Simulation summary

formula	system	functional	remark	result
a Si dangling bond (backed by three O) near the interface of nitrided SiO2 on Si0.75Ge0.25(110) strained to Si	6.1 Å into the amorphous SiO2 from interface 1, total charge 0, reaction: Si• + H2O → Si-OH + H	r²SCAN	one path at one site in one model; the bonds that change differ from those named; only one step of a longer route, starting from an intermediate; not checked against measurements	energy at the top of the minimum-energy path relative to the unreacted neutral dangling bond and isolated H₂O 0.06 eV
Ge dangling bond with two Ge and one Si back-bond near the SiO₂/Si₀.₂₅Ge₀.₇₅(001) interface, the Si₀.₂₅Ge₀.₇₅ relaxed	0.5 Å into the Si0.25Ge0.75 from interface 2, total charge 0, reaction: Ge• + H2O → Ge-OH + H	LC-ωPBE	one path at one site in one model; the released atom ends up bonded, not free; an end point may not be fully relaxed; more than one step, with one saddle converged; not checked against measurements	energy at the top of the minimum-energy path relative to the unreacted neutral dangling bond and isolated H₂O 1.96 eV
O_3≡Si• defect near the SiO₂/Si(001) interface (model 2)	2.6 Å into the amorphous SiO2 from interface 1, total charge 0, reaction: Si• + H2O → Si-OH + H	HISS	one path at one site in one model; the bonds that change differ from those named; not checked against measurements	energy at the top of the minimum-energy path relative to the unreacted neutral dangling bond and isolated H₂O 0.59 eV
dangling bond of Si3≡Si• type near the Si(001)/Si₂N₂O interface	1.0 Å into the Si from interface 2, total charge 0, reaction: Si• + H2O → Si-OH + H	HISS	one path at one site in one model; the bonds that change differ from those named; the released atom ends up bonded, not free; not checked against measurements	energy at the top of the minimum-energy path relative to the unreacted neutral dangling bond and isolated H₂O 1.60 eV; final-state energy on the reaction path, measured from the unreacted neutral dangling bond and isolated H₂O 0.02 eV
C dangling-bond centre (C adatom over second-layer C, three Si neighbours) near the SiO₂ interface of polar-face 4H-SiC	0.5 Å into the amorphous SiO2 from interface 1, the Si face, (0001), of 4H-SiC against SiO2, total charge 0, reaction: among the atoms of C• + H2O, a step that breaks Si-C and O-H and forms C-H	r²SCAN	one path at one site in one model; a more direct path may be much lower; not checked against measurements	energy at the top of the minimum-energy path relative to the unreacted neutral dangling bond and isolated H₂O -0.05 eV